Computed values

crystal & space group & functional & E$_{f}$ [eV/atom] \\
\hline
Ir$_{3}$Fe$_{2}$ & #166 & PET-OMat-S (machine-learned potential) & -0.02 \\